Simulation summary

- MgCdHgZnS$_4$ in No. 6: r2SCAN electron effective mass m* 0.18 m0
- GaAl$_2$PAs$_2$ in No. 119, +3.6% biaxial strain in the (001) plane, other dimensions held: HSE06 computed smallest valence-to-conduction band gap at the same k-point 1.798 eV
- ordered Ga$_{0.5}$Al$_{0.5}$N in No. 160, -1% biaxial strain in the (0001) plane: B3LYP computed band gap E$_g$ 4.57 eV
- BAl$_3$AsSb$_3$ in No. 160: PET-OMAD-S (machine-learned potential) (remark: without LO-TO splitting) highest phonon wavenumber at q = 0 (without LO–TO splitting) 543 cm⁻¹
- monoclinic ZrO$_2$, -3.6% uniaxial strain along [010]: G0W0+BSE lowest direct exciton binding energy 0.548 eV, E$_X$ (lowest bright state) 5.543 eV, refractive index n at 589 nm with electron-hole interaction 2.250; vs measured: unstrained ZrO2 (baddeleyite, P21/c): refractive index = 2.2 (at 589 nm)
- B$_5$N$_2$P$_2$As in No. 160: LDA average volume per atom 9.4 Å³/atom
- Ba$_2$ScO$_3$ in No. 71, +1.5% uniaxial strain along [001]: MACE-MPA-0 (machine-learned potential) total energy per atom referenced to zero strain 1.273 meV per atom, σ (uniaxial, tension positive) 1.386 GPa
- LaAlSeS in No. 6: mBEEF average volume per atom 23.5 Å³/atom